DFT results

## Mg3SbAs [C2/m]
r²SCAN results
remark: doubtful: the cell and its end members may not have kept one structure
enthalpy of mixing ΔH_mix from the P-3m1 end members Mg3Sb2 and Mg3As2: 22.34 meV/atom